Computed values

a-In2O3, In atom (neighbours O at 2.11, 2.15, 2.16, 2.17, 2.18 and 2.32 Å; nearest metal In at 2.95 Å; 2.38 Å from the defect) at interstitial H (charge +1; as a hydroxyl; nearest metals In at 2.4 Å, In at 2.7 Å, In at 2.7 Å, In at 2.8 Å and In at 2.8 Å) by LAK ΔSCF on r2SCAN geometries (remark: not checked against measurements; a learned potential made the glass; without the cell's charged background, about 0.2 eV higher per unit of positive charge) => indium 3d core-level binding energy minus its mean value in the film without defects -0.11 eV
hexagonal BN, (C_N + C_N) complex, at the measured lattice, charge -1, spin 1/2, about C2v symmetry, nucleus: B with 1 N at 1.47 Å and 2 C at 1.48 Å, 1.48 Å from the atom with the most spin by PBEsol on HSE06 geometries => a_iso(¹¹B) -16.2 MHz, ¹¹B anisotropic hyperfine constant b (A∥ = a + 2b) -1.87 MHz, boron-11 quadrupole coupling constant (QCC) 3.90 MHz, net unpaired spin inside the atomic Voronoi polyhedron -0.010 electrons
polar orthorhombic Hf0.5Zr0.5O2 (space group Pca2_1) with 3.12% of the cations replaced by Mg and 3.12% by W, stress-free, one SQS (Hf15Zr15MgWO64), homogeneous switching, polar layers become spacers and spacers become polar by DFT-PBEsol (remark: not checked against measurements; another path to the same state is lower) => energy barrier to polarisation reversal, ΔE_b 77.3 meV per formula unit
amorphous GaZnO_x (Ga/Zn = 1/5), O atom (bonded to 1 Ga and 2 Zn at 1.81 to 1.99 Å), quenched structure 7, no defects by r2SCAN with semicore states (remark: such values missed their lab check; a learned potential made the glass) => electric quadrupole coupling constant C_Q of the O-17 nucleus 3.88 MHz
As dangling bond (backed by two Ga and one Al) with O in place of the As near the interface of Al2O3 on As-terminated GaAs(001), in the GaAs layer, 1.0 Å from its lower arsenic-terminated (001) boundary with Al2O3 (interface 2) by DFT-r2SCAN (remark: one site in one model; not checked against measurements) => passivation reaction energy (negative if exothermic) exchanging atoms with O2 molecules and grey As (Fermi level at mid-gap of GaAs) -1.83 eV
a-In-Ga-Zn-O (In:Ga:Zn = 4:1:1) containing an O_i defect, at a site where it rests at charge 0 as a peroxide ion, with O bonded to Zn at 2.08 Å, In at 2.16 Å, and O bonded to In at 2.18 Å, In at 2.31 Å, Zn at 2.36 Å by DFT-HSE06 (remark: a learned potential made the glass; not checked against measurements, and a related check on crystals missed; a single hole may be bound too weakly; one site in one model) => effective U of the defect -1.02 eV
Ti/Cu(110) (single adatom, 1.5% biaxial tensile strain) by transition-state theory on r2SCAN+rVV10 (remark: not checked against measurements; the adatom is metastable, as it's lower once it enters or rearranges the surface; a lower route may have been missed; the prefactor is assumed, and may be tenfold off) => k_ex per path, adatom ↔ surface atom (T = 25 °C) 1.2e+07 s⁻¹, k_ex per path, adatom ↔ surface atom (T = 100 °C) 1.4e+08 s⁻¹, k_ex per path, adatom ↔ surface atom (T = 250 °C) 2.4e+09 s⁻¹, k_ex per path, adatom ↔ surface atom (T = 400 °C) 1.1e+10 s⁻¹
metathesis reaction IrH3F3 + AlH3 → IrH4F2 + AlH2F in the gas phase by transition-state theory with Eckart tunneling on ωB97M-V//ωB97X-D3(BJ) (remark: not checked against measurements; in ωB97M-V at 300 °C it's limited by collisions, so only an upper bound; a species has a lower, rearranged form; overstated, as the saddle lies below the reactants; the pair may be trapped as a complex; strong spin-orbit coupling is left out; a species is a high-lying quartet, not what would really form) => log10 of the reaction efficiency k/k_coll at 100 °C in the high-pressure limit 0.0, log10 of the reaction efficiency k/k_coll at 200 °C in the high-pressure limit 0.0, log10 of the reaction efficiency k/k_coll at 300 °C in the high-pressure limit 0.0, log10 of the reaction efficiency k/k_coll at 400 °C in the high-pressure limit 0.0
cubic Rh in Fm-3m, No. 225, random distribution of Mo on the Rh sublattice, c = 2.9/100 per lattice site by r2SCAN on PBEsol geometries => approximate relative contribution of rhodium to the PDOS at E_F 98 %, approximate relative contribution of molybdenum to the PDOS at E_F 2 %
m-ZrO2, (C_O + Hf_Zr) complex, charge -1, spin 1/2, on the O site with 4 Zr at a mean 2.21 Å, about C1 symmetry, nucleus: Zr with 6 O at 2.06 to 2.33 Å and 1 C at 2.19 Å, 2.19 Å from the atom with the most spin by r2SCAN on HSE06 geometries (remark: this charge is never the stable one) => e²qQ/h (⁹¹Zr) -25.9 MHz, net unpaired spin inside the atomic Voronoi polyhedron 0.022 electrons
amorphous InZnO_x (In/Zn = 1/5), O atom (bonded to 4 Zn at 1.97 to 2.03 Å), quenched structure 3, no defects by LAK on r2SCAN geometries (remark: such values missed their lab check; a learned potential made the glass) => electric quadrupole coupling constant C_Q of the O-17 nucleus -2.19 MHz
(2×1)-reconstructed Si(100) surface with each dimer atom capped by a single H, etch step (*Si)2(*SiH)Si• + CH2F2(g) → (*Si)2(*SiH)SiF + CH2F(g) (the dangling bond taking F from CH2F2), A_cell = 1.18 nm² by r2SCAN+rVV10 (remark: its k-points omit Γ, so the gap may be too wide) => position of the slab's lowest empty electronic level after the step and loss of any gaseous product (vacuum level set to zero) -3.79 eV
amorphous In-Ga oxide (In:Ga = 3:1), O atom (bonded to 3 In and 1 Ga; 3.28 Å from the defect) at an O vacancy (charge 0; the missing O was bonded to 2 In and 1 Ga; nearest metals In at 1.9 Å, In at 2.1 Å, Ga at 2.1 Å, In at 3.4 Å and In at 3.5 Å) by DFT-r2SCAN (remark: such values missed their lab check; a learned potential made the glass; it may ionize in a larger cell) => electric quadrupole coupling constant C_Q of the O-17 nucleus -2.95 MHz, EFG asymmetry parameter η 0.60
Si-terminated bare CoSi2(111) surface (outermost trilayer Si-Co-Si), Cl atom (bonded to Si of the surface) of reacted MoOCl4 (split into Cl2MoO (on Co and Si), Cl (on Si) and Cl (on Co and Si)), areal coverage of 0.91 per square nanometer by r2SCAN ΔSCF on r2SCAN+rVV10 geometries (remark: not checked against measurements; other products may be lower) => Cl 2p3/2 binding energy shift relative to Cl bonded to Mo in gas-phase MoOCl4 (work function of the adsorbate-free surface added) -2.18 eV, Cl 2p3/2 BE shift, initial-state part (adsorbate-free surface WF added, reference: Cl bonded to Mo in gas-phase MoOCl4) -0.59 eV, electronic relaxation part of the work-function-corrected chlorine 2p3/2 XPS shift vs. Cl attached to Mo in MoOCl4 vapour (Φ of the adsorbate-free surface added) -1.59 eV
amorphous GaZnO_x (Ga/Zn = 2/1), O atom (bonded to 2 Ga and 1 Zn; 3.00 Å from the defect) at an O vacancy (charge 0; the missing O was bonded to 2 Ga and 1 Zn; nearest metals Ga at 1.7 Å, Zn at 1.7 Å, Ga at 2.4 Å, Ga at 3.2 Å and Ga at 3.5 Å) by LAK on r2SCAN geometries (remark: such values missed their lab check; a learned potential made the glass) => electric quadrupole coupling constant C_Q of the O-17 nucleus 4.01 MHz
zinc-blende SiGe in F-43m, Ag on Si's site, an ordered alloy, net spin 2 μB at charge +1 and 1 μB at charge 0 by DFT-HSE06 (remark: the spin is unsure) => (+1/0) defect level above the top of the valence band 0.18 eV, (+1/0) defect level below the bottom of the conduction band 0.91 eV
wurtzite GaN with 16.7% Fe on the cation sublattice, zero stress, one Ga40Fe8N48 special quasirandom structure (SQS) by DFT-r2SCAN (remark: not checked against measurements; an electronic state is unsure) => static dielectric constant perpendicular to c at fixed strain 10.56, static dielectric constant parallel to c at constant strain, ε_∥^S 11.79
amorphous GaZnO_x (Ga/Zn = 1/2), Ga atom (bonded to 4 O; 3.53 Å from the defect) at interstitial H (charge -1; as H on metal; nearest metals Zn at 1.7 Å, Ga at 1.7 Å, Zn at 2.7 Å, Zn at 3.0 Å and Zn at 3.1 Å) by HSE06 on r2SCAN geometries (remark: such values missed their lab check; a learned potential made the glass; usually not the lowest form at this charge) => ⁷¹Ga C_Q 5.0 MHz
monoclinic HfO2, (Sc_Hf + Sn_Hf) complex, charge 0, spin 1/2, about C1 symmetry, nucleus: Sc with 7 O at 2.05 to 2.34 Å, part of the defect, 2.19 Å from the atom with the most spin by PBEsol on HSE06 geometries (remark: not checked against measurements) => scandium-45 quadrupole coupling constant (QCC) -13.8 MHz
cubic Ir in Fm-3m, No. 225, O-S pair (both atoms off-center substitutionals on Ir sites), 108-atom supercell, d(O–S) = 2.82 Å, site separation 2.72 Å, no common host neighbours, O coordinated by 3 Ir, S by 4 Ir by RPBE on rescaled r2SCAN geometries (remark: the same calculation in r2SCAN missed its lab check on indium's pairs in Cu and Ag; may include binding to the vacancies beside the guests) => E_bind (> 0 attractive, < 0 repulsive) 0.790 eV
amorphous In-Ga-Zn oxide (In:Ga:Zn = 5:1:6), O atom (bonded to 4 Zn; 3.08 Å from the defect) at interstitial H (charge -1; as a hydroxyl; nearest metals Zn at 2.3 Å, Zn at 2.4 Å, Zn at 2.5 Å, In at 2.9 Å and Zn at 2.9 Å) by DFT-r2SCAN (remark: such values missed their lab check; a learned potential made the glass; it may ionize in a larger cell; metals trap two of the electrons, and in HSE06 such forms are almost never as stable as charge +1; includes a lasting rearrangement of the glass; the sign means little, as η is near 1) => electric quadrupole coupling constant C_Q of the O-17 nucleus 1.58 MHz, EFG asymmetry parameter η 0.97
cubic BAs in F-43m, No. 216, under (110)[1-10] shear, all other stress components relaxed by DFT-r2SCAN (remark: not checked against measurements; another distortion may set in much earlier) => engineering shear strain at peak shear stress 42 %
reaction NiCp(NO)* + O* → Ni(NO)* + cyclo[CH(O)CHCHCHCH]* on Ni(111) by harmonic transition-state theory on RPBE//rev-vdW-DF2 (remark: the barrier may be too low, as DFT didn't follow the whole path; only an estimate, as no saddle converged) => 200 °C forward rate constant per site at unit coverages, log10(k/s⁻¹) -16.1, 300 °C forward rate constant per site at unit coverages, log10(k/s⁻¹) -11.0, 400 °C forward rate constant per site at unit coverages, log10(k/s⁻¹) -7.4
amorphous In-Ga-Zn oxide (In:Ga:Zn = 2:3:1), Ga atom (bonded to 4 O at 1.79 to 1.95 Å), defect-free, quenched sample 4 by r2SCAN with semicore states (remark: such values missed their lab check; a learned potential made the glass) => ⁷¹Ga C_Q -19.4 MHz